crystal & case & method & remark & result \\
\hline
a free-standing (111) film of 5 cation layers cut from polar orthorhombic (Pca21) Hf0.5Zr0.5O2 & polar axis c, Hf and Zr in alternate planes, with 4 × (O replaced by 2 F) on each face per 45 Å² cell & one-shot HSE06 on r2SCAN+rVV10 orbitals and geometries & this method missed its lab check; the k-mesh can miss a band edge & ionisation energy from the bulk band edge (polarisation's positive face) 9.41 eV; bulk-referenced ionization potential of the negatively polarized surface 10.10 eV \\
substrate-free HfO2 film with a thickness of 5 cation layers, cut parallel to the (111) plane of the polar Pca21 crystal & polar c axis, coverage of 1 HCl per 45 Å² on each face & r2SCAN+rVV10 & not checked against measurements; sensitive to the arrangement of H; the k-mesh can miss a band edge & ionization potential of the positively poled surface 5.46 eV; ionisation energy I of the surface with negative bound charge 7.81 eV; electron affinity χ of the positively poled surface 2.86 eV; electron affinity E_vac − E_C on the side with negative bound polarization charge 5.21 eV; computed band-gap energy (counting any surface states) 2.6 eV \\
substrate-free ZrO2 film with a thickness of 3 cation layers, cut parallel to the (001) plane of the polar Pca21 crystal & polarization along c, 1 F⁻ adsorbed on the positive surface and 1 O replaced by F on the negative surface per 27 Å² cell & HSE06 on r2SCAN+rVV10 geometries & not checked against measurements; the k-mesh can miss a band edge & ionization potential of the positively poled surface 6.68 eV; ionisation energy I of the surface with negative bound charge 8.11 eV; electron affinity χ of the positively poled surface 2.17 eV; electron affinity E_vac − E_C on the side with negative bound polarization charge 3.60 eV; computed band-gap energy (counting any surface states) 4.5 eV \\